Calculated properties

r²SCAN+rVV10 predicts that hexagonal KMo3S3 (P6_3/m) has an E_form of -0.94 eV atom⁻¹.

HSE06 hybrid DFT gives LiNbO3-type FeInO3 (R3c) a calculated minimum vertical gap between the valence and conduction bands of 3.77 eV and a calculated SOC-corrected band gap of 3.62 eV.

a photodiode's simulation (drift-diffusion, with HSE06's gap and carriers and r²SCAN+rVV10's spectrum) predicts that RbIn3S5 (P2/m) (wavelength: 355, thickness: 2000, diameter: 50, bias: 3, gap: HSE06, bands: hse06) has a photodiode 3 dB bandwidth of 1.17 GHz, a quantum efficiency η at λ = 355 nm of 100 %, a bandwidth-efficiency product of 1.17 GHz and a saturation photocurrent per unit area of 120.8 A/cm².

HSE06 hybrid DFT gives orthorhombic La3GaSe6 (Cmc2_1) a calculated bandgap energy of 2.55 eV.

r2SCAN meta-GGA predicts that tetragonal LaAgOSe (P4/nmm) has a magnetization M of 0.00 μB per atom.

HSE06 hybrid DFT gives orthorhombic ScInS3 (Cmc2_1) a hole Fermi surface complexity factor (HSE06) of 1.5, a HSE06 hole effective mass along the lightest direction of 0.34 m_e, a mh* in the heaviest direction (HSE06) of 1.49 m_e, a smallest HSE06 direct gap between the top two valence bands near the band edge of 0.30 eV, an assured HSE06 complexity factor for holes of 1.5 and an assured m*_DOS,h (HSE06) of 0.91 m_e.

r²SCAN+rVV10 gives Sr2MnAs2 (Ibam) a largest site-resolved magnetic moment of 3.97 μ_B, a magnetization of 0.00 T and an E(lowest non-FM order) − E(FM) of -225 meV per magnetic atom.

DD-r²SCANH with spin-orbit coupling predicts that monoclinic HfZrO4 (P2_1/c) has a calculated bandgap energy of 6.24 eV.

Ziman's formula (on r²SCAN's electron-phonon coupling, with PBEsol's spin-orbit correction) gives hexagonal Lu2NS (P6_3/mmc) a (1/ρ)(dρ/dT) of the phonon-limited resistivity at 300 K in r2SCAN with any SOC correction of 0.400 % per K.

r2SCAN meta-GGA predicts that a (20-1)-oriented surface of monoclinic Rb2Cd3SnP4 (Cm) has a surface energy of 0.35 J/m2.

strained cells' levels (r²SCAN, without spin-orbit coupling) predicts that monoclinic In3GaN4 (Cm) has a hole deformation potential Ξh of 1.8 eV.

HSE06 hybrid DFT predicts that Bi3ScS6 (R-3) (remark: with a gap too narrow to bar tunnelling) has an n-MOSFET drain-induced barrier lowering of 205 mV/V and an n-FET subthreshold swing of 91 mV per decade.

r2SCAN meta-GGA predicts that AlTi4Se8 (F-43m) has a largest site-resolved magnetic moment of 0.57 μ_B, a magnetization of 0.00 T, a modulus of the electron spin polarization P(EF) of 0.00 % and an E(lowest non-FM order) − E(FM) of -9 meV per magnetic atom.

HSE06+D3 predicts that orthorhombic LaI2Br (Cmcm) has a calculated bandgap energy of 3.02 eV.

HSE06 hybrid DFT predicts that SrV2O5 (Pmmn) (temperature: 300) has a four-phonon scattering fraction for heat-carrying phonons at 300 K (BTE, HSE06) of 6.6 % and a κ-weighted median phonon MFP (HSE06, BTE, 300 K) of 23.7 nm.

r2SCAN meta-GGA gives tetragonal AgZn2GaS4 (I-42m) a r2SCAN electronic dielectric constant of 5.85.

r²SCAN+rVV10 predicts that a (01-12)-oriented surface of trigonal MgHgSeS (P3m1) has a surface energy of 0.60 J/m2.

Boltzmann equation in r²SCAN+rVV10, with Ni's mass set to 1 predicts that Gd2Ni2Cl (P-6m2) (temperature: 300, mass of: Ni, mass: 1.0) (remark: without scattering by electrons or spins; metallic, and in good metals electrons carry most of the heat; the lattice part leaves out scattering by electrons, so may be too high) has an average lattice thermal conductivity at 300 K (BTE, r2SCAN) with the atomic mass of one element changed of 2.07 W/m-K, a maximum directional κL at 300 K from the r2SCAN phonon Boltzmann transport equation with one element's mass modified of 2.67 W/m-K, a lowest directional κL at 300 K (r2SCAN, phonon BTE, mass of one element altered) of 0.86 W/m-K, a κL,max/κL,min at 300 K (r²SCAN, BTE, mass of one element modified) of 3.10, a mean phonon thermal conductivity of the isotopically pure crystal at 300 K from the Boltzmann transport equation in r2SCAN, with the mass of one element altered of 2.10 W/m-K and a r2SCAN phonon thermal conductivity in the a direction at 300 K from Boltzmann transport theory with one element's mass artificially altered of 2.67 W/m-K.

r²SCAN+rVV10 predicts that rhombohedral Pd3Pb2S2 (R-3m) has a plasma energy along the a direction of 1.73 eV, a Drude plasma frequency for E ∥ b of 1.73 eV, an intraband plasma frequency for c-axis polarisation of 2.12 eV and an ωp (maximum over directions) of 2.12 eV.

r2SCAN meta-GGA predicts that triclinic SrCaAl2Si2N6 (P1) has a magnetization M of 0.00 μB per atom.

r2SCAN meta-GGA gives a (100)-oriented surface of orthorhombic HfTi2C (Cmmm) a work function φ of 4.06 eV.

DFT (PBEsol) predicts that a (001)-oriented surface of Tm-123 (Ba2TmCu3O7) has a surface energy of 0.65 J/m2.

HSE06 hybrid DFT predicts that monoclinic Cu2CdSiSe3S (Cm) has a calculated minimum vertical gap between the valence and conduction bands of 1.68 eV.

r2SCAN meta-GGA gives a (001)-oriented surface of monoclinic ZrTi2O (Cc) a surface energy of 2.06 J/m2.